the reaction TiBr<sub>4</sub>* + H* → TiBr<sub>3</sub>* + HBr* on Al-terminated Al<sub>3</sub>Ti(110) was studied in harmonic transition-state theory on optB88-vdW//rev-vdW-DF2 (remark: the same calculation in rev-vdW-DF2 missed its lab check on barriers; the program warned about an electronic state; only an estimate, as no saddle converged), where its common logarithm of the rate constant of the forward reaction in s⁻¹ per site, at 200 °C and unit coverages equals -3.4, its common logarithm of the rate constant of the forward reaction in s⁻¹ per site, at 300 °C and unit coverages equals -0.3, its common logarithm of the rate constant of the forward reaction in s⁻¹ per site, at 400 °C and unit coverages equals 1.9 and its log10(k<sub>rev</sub>/s⁻¹) at 300 °C, per site at unit coverages equals 11.8.